{"formula": "AgTe2", "sg": "C2/m, no. 12", "xc": "r2SCAN", "formation enthalpy [eV per atom]": 0.0}
{"formula": "MgHg3F6", "sg": "R32", "xc": "r²SCAN+rVV10", "formation enthalpy [eV per atom]": -2.1}
{"formula": "CuTeS", "sg": "P2_13, no. 198", "xc": "r2SCAN", "formation enthalpy [eV per atom]": 0.0}
{"formula": "Nb2PdAl3", "sg": "P6_3/mmc, no. 194", "xc": "r²SCAN+rVV10", "formation enthalpy [eV per atom]": -0.6}